crystal & symmetry & system & functional & volume per atom [A^3/atom] \\
\hline
GaN₆Sc₄Y & Cm & (100)-plane biaxial strain: +0.5% & DFT (r2SCAN) & 11.9 \\